{"compound": "free-standing ZrO2 slab (parent phase: tetragonal P42/nmc, orientation: (101), cation layers: 6)", "system": "Nb substituting Zr (1) and N substituting O (1) per 45 Å² surface cell, in the first cation layer, bare, hkl referred to 3.6 × 3.6 × 5.2 Å", "method": "r2SCAN+rVV10", "remark": "not checked against measurements", "solution energy (taking up monoclinic NbON and giving off monoclinic ZrO2) [eV per Nb]": 0.346, "change on doping in the vacuum-level step (face near the dopants minus far face) [eV]": -0.11}